| Crystal | Space group | Theory | Remark | Formation energy per atom [eV atom⁻¹] |
|---|---|---|---|---|
| ordered Zr0.75Hf0.25Zn | P4/mmm | HSE06 | - | -0.27 |
| thoreaulite (SnTa2O6) | - | vdW-DF-cx | doubtful: it includes the strain energy of another functional's geometry | -2.80 |
| LaSn2 | P-3m1 | vdW-DF2 | - | -0.39 |
| ZrTa3Ge4Te4 | I4mm | LDA | - | -0.40 |